At the LDA on r2SCAN+rVV10 geometries level, a free-standing (101) film of 7 cation layers cut from polar orthorhombic (Pca21) HfO2 (polar axis c, bare) (remark: not checked against measurements; it may have no barrier to the lower form; only metastable) shows a vacuum level at the polarization's positive face minus that at its negative face of -2.11 eV.
At the r2SCAN on r2SCAN+rVV10 geometries level, a free-standing (001) film of 6 cation layers cut from polar orthorhombic (Pca21) ZrO2 (polar axis c, at +1.5% biaxial strain, with 1 × (OH⁻ added on the positive face and H⁺ added on the negative face) per 27 Å² cell) (remark: not checked against measurements; sensitive to the arrangement of H) shows a vacuum level at the polarization's positive face minus that at its negative face of 0.21 eV.
At the PBEsol on r2SCAN+rVV10 geometries level, a free-standing (001) film of 8 cation layers cut from polar orthorhombic (Pca21) Hf0.5Zr0.5O2 (polar axis c, Hf and Zr in alternate planes, with 2 H2O taken up on each face and 1 × (H⁺ taken off on the positive face and H⁺ added on the negative face) per 26 Å² cell) (remark: not checked against measurements; sensitive to the arrangement of H) shows a vacuum level at the polarization's positive face minus that at its negative face of 0.58 eV.